Computed values

Calculations on Cu occupying a Si site at the coincidence-site-lattice Σ5 (210)[001] symmetric tilt boundary in fluorite NiSi2 (solute on the Si site 2.3 Å away from the interface plane, boundary area of 1.30 nm² per solute atom) with r2SCAN meta-GGA (remark: not checked against measurements) yield a solute segregation energy, referenced to a substitutional site in bulk NiSi2 (negative values favour segregation) of 0.07 eV.
Calculations on Al_Si at the coincidence-site-lattice interface between Si-terminated NiSi2(111) and O-terminated α-quartz SiO2(0001) (substitutional solute on the Si sublattice at 3.5 Å from the interfacial plane, 0.88 nm² per solute, 7:4 supercell matching, rotation 19.1°, in-plane strain in SiO2 of 2.4% and 2.4%) with r2SCAN meta-GGA (remark: not checked against measurements; an idealized interface, with no sites tried inside the SiO2; the partner has distorted) yield a solute segregation energy, referenced to a substitutional site in bulk NiSi2 (negative values favour segregation) of 0.27 eV.
With GGA-PBEsol, we obtain for Cu substituting for Ni at the coincidence interface of Si-terminated NiSi2(111) with Ti-terminated TiN(111) (Γ = 1/0.88 atoms/nm², 7:12 interface supercell, twisted by 10.9°, TiN lattice strained -2.8% and -2.8%) (remark: not checked against measurements; an idealized interface, with no sites tried inside the TiN) a solute binding energy at the most stable site relative to a substitutional site in bulk NiSi2, negative if bound of -0.65 eV.